Calculated properties

hexagonal CsLiTe (P-6m2)
functional: r2SCAN
E_form: -1.22 eV per atom

tetragonal Ag4IClBr2 (I-4)
functional: WC
E_form: -0.35 eV per atom

cubic SnRuGe (F-43m)
functional: MS0
E_form: -0.04 eV per atom

MoPt2 (I4/mmm)
functional: PET-OMAD-S (machine-learned potential)
E_form: -0.23 eV per atom

rhombohedral RbLaIn2Br6 (R3)
functional: PBEsol
E_form: -1.50 eV per atom

cubic HfTa3C4 (Pm-3m)
functional: PBEsol
E_form: -0.78 eV per atom

tetragonal Ag2AuSbTe4 (I-42m)
functional: r2SCAN
E_form: -0.03 eV per atom

tetragonal K2GaAlO4 (I-4)
functional: PBEsol
E_form: -2.24 eV per atom

tetragonal CaMgAgAlS4 (I-4)
functional: r2SCAN
E_form: -1.42 eV per atom

orthorhombic Zr2PdSi2 (Immm)
functional: SevenNet-0 (machine-learned potential)
E_form: -0.94 eV per atom

Mg3PdZn2 (P4/mmm)
functional: vdW-DF3-opt2
remark: doubtful: it includes the strain energy of another functional's geometry
E_form: -0.32 eV per atom

rhombohedral Ag3TaSSe3 (R3m)
functional: rSCAN
remark: doubtful: it includes the strain energy of another functional's geometry
E_form: -0.52 eV per atom

tetragonal IrCo2AlGa2 (I4mm)
functional: PBEsol
E_form: -0.47 eV per atom

tetragonal Sr2BaBN3 (P4/mmm)
functional: PET-OMAD-S (machine-learned potential)
E_form: -0.93 eV per atom

hexagonal Ba2CuZnSn2 (P-6m2)
functional: PET-OMAD-S (machine-learned potential)
E_form: -0.44 eV per atom

orthorhombic LaAuS2 (Pnnm)
functional: HSE06
E_form: -1.55 eV per atom